First-principles data

r2SCAN+U+rVV10 gives C6H20CuMnO16 [P-1] an electron density-of-states effective mass of 14 m0, an effective density of states for electrons at T = 300 K of 1.3e+21 per cm³, a splitting between the lowest CB and the next like-spin CB of 2.54 eV, an energy separation to the opposite-spin conduction band minimum of 2.54 eV, a hole mass of 39 m0 and a valence-band density-of-states effective mass of 10 m0. r2SCAN+rVV10 gives RbNa5P2 [Immm] an electron density-of-states effective mass of 0.13 m0, an effective density of states for electrons at T = 300 K of 1.2e+18 per cm³, a spacing of the two lowest CBs of 1.18 eV, a hole mass of 1.1 m0, a valence-band density-of-states effective mass of 3.3 m0 and a 300 K effective density of valence-band states N_V of 1.5e+20 per cm³. r2SCAN predicts that monoclinic Na3Tl3FeO8 [C2/m, No. 12] has an electron density-of-states effective mass of 0.49 m0, an effective density of states for electrons at T = 300 K of 8.6e+18 per cm³, a splitting between the lowest CB and the next like-spin CB of 0.58 eV, a hole mass of 2.5 m0, a valence-band density-of-states effective mass of 3.7 m0 and a 300 K effective density of valence-band states N_V of 1.8e+20 per cm³. r2SCAN gives orthorhombic BaCuTiS3 [Cmcm, No. 63] an electron density-of-states effective mass of 1.6 m0, an effective density of states for electrons at T = 300 K of 4.9e+19 per cm³, a splitting between the lowest CB and the next like-spin CB of 0.28 eV, an energy separation to the opposite-spin conduction band minimum of 0.33 eV, a hole mass of 3.8 m0 and a valence-band density-of-states effective mass of 7.3 m0. r2SCAN predicts that monoclinic ScGa2AlO6 [C2/c, No. 15] has an electron density-of-states effective mass of 0.40 m0, an effective density of states for electrons at T = 300 K of 6.3e+18 per cm³, a spacing of the two lowest CBs of 0.97 eV, a hole mass of 2.3 m0, a valence-band density-of-states effective mass of 3.1 m0 and a 300 K effective density of valence-band states N_V of 1.4e+20 per cm³. r2SCAN+U+rVV10 predicts that KCoMnCl6 [P1] has an electron density-of-states effective mass of 9.4 m0, an effective density of states for electrons at T = 300 K of 7.3e+20 per cm³, a splitting between the lowest CB and the next like-spin CB of 2.25 eV, a hole mass of 6.5 m0, a valence-band density-of-states effective mass of 6.8 m0 and a 300 K effective density of valence-band states N_V of 4.4e+20 per cm³. r2SCAN gives monoclinic Ba3SrMg4F16 [Cm, No. 8] an electron density-of-states effective mass of 0.56 m0, an effective density of states for electrons at T = 300 K of 1e+19 per cm³, a spacing of the two lowest CBs of 1.13 eV, a hole mass of 9.1 m0, a valence-band density-of-states effective mass of 11 m0 and a 300 K effective density of valence-band states N_V of 9.1e+20 per cm³. r2SCAN+rVV10 predicts that NaTlNpCl6 [P-31c] has an electron density-of-states effective mass of 17 m0, an effective density of states for electrons at T = 300 K of 1.7e+21 per cm³, a splitting between the lowest CB and the next like-spin CB of 0.00 eV, an energy separation to the opposite-spin conduction band minimum of 0.50 eV, a hole mass of 11 m0 and a valence-band density-of-states effective mass of 8.4 m0. r2SCAN+rVV10 gives NaMgScCl6 [P-31c] an electron density-of-states effective mass of 27 m0, an effective density of states for electrons at T = 300 K of 3.6e+21 per cm³, a spacing of the two lowest CBs of 0.00 eV, a hole mass of 3.3 m0, a valence-band density-of-states effective mass of 9.0 m0 and a 300 K effective density of valence-band states N_V of 6.8e+20 per cm³. r2SCAN+U predicts that BaCuCo2F8 [P-1] has an electron density-of-states effective mass of 32 m0, an effective density of states for electrons at T = 300 K of 4.6e+21 per cm³, a splitting between the lowest CB and the next like-spin CB of 2.13 eV, a hole mass of 21 m0, a valence-band density-of-states effective mass of 18 m0 and a 300 K effective density of valence-band states N_V of 1.9e+21 per cm³. r2SCAN gives cubic Rb2LiIrF6 [Fm-3m, No. 225] an electron density-of-states effective mass of 5.6 m0, an effective density of states for electrons at T = 300 K of 3.3e+20 per cm³, a spacing of the two lowest CBs of 0.31 eV, a hole mass of 8.0 m0, a valence-band density-of-states effective mass of 26 m0 and a 300 K effective density of valence-band states N_V of 3.4e+21 per cm³. r2SCAN predicts that orthorhombic Rb3AuH4 [Pmmn, No. 59] has an electron density-of-states effective mass of 0.74 m0, an effective density of states for electrons at T = 300 K of 1.6e+19 per cm³, a spacing of the two lowest CBs of 0.59 eV, a hole mass of 1.6 m0, a valence-band density-of-states effective mass of 1.7 m0 and a 300 K effective density of valence-band states N_V of 5.7e+19 per cm³. r2SCAN predicts that tetragonal LiHg2AlS4 [I-4, No. 82] has an electron density-of-states effective mass of 0.26 m0, an effective density of states for electrons at T = 300 K of 3.2e+18 per cm³, a spacing of the two lowest CBs of 1.55 eV, a hole mass of 1.4 m0, a valence-band density-of-states effective mass of 2.8 m0 and a 300 K effective density of valence-band states N_V of 1.2e+20 per cm³. r2SCAN predicts that tetragonal LuPaO4 [P4/mmm, No. 123] has an electron density-of-states effective mass of 1.6 m0, an effective density of states for electrons at T = 300 K of 4.9e+19 per cm³, a spacing of the two lowest CBs of 0.40 eV, a hole mass of 1.0 m0, a valence-band density-of-states effective mass of 1.2 m0 and a 300 K effective density of valence-band states N_V of 3.2e+19 per cm³. r2SCAN predicts that monazite TbPO4 has an electron density-of-states effective mass of 1.7 m0, an effective density of states for electrons at T = 300 K of 5.4e+19 per cm³, a spacing of the two lowest CBs of 0.01 eV, a hole mass of 4.7 m0, a valence-band density-of-states effective mass of 6.4 m0 and a 300 K effective density of valence-band states N_V of 4e+20 per cm³. r2SCAN+rVV10 predicts that orthorhombic CsTlAg2Br4 [I222, No. 23] has an electron density-of-states effective mass of 1.4 m0, an effective density of states for electrons at T = 300 K of 4.4e+19 per cm³, a spacing of the two lowest CBs of 1.42 eV, a hole mass of 0.74 m0, a valence-band density-of-states effective mass of 0.85 m0 and a 300 K effective density of valence-band states N_V of 2e+19 per cm³.